First-principles data

formula, case, theory, remark, quadrupole coupling constant C_Q of ¹¹⁵In [MHz], EFG asymmetry parameter η
amorphous InGaZnO4 with a low mass density of 5.53 g cm⁻³, "In atom (bonded to 5 O at 2.07 to 2.49 Å), quenched structure 7, no defects", r²SCAN, "such values missed their lab check, which had only other elements; a learned potential made the glass", 150, 0.27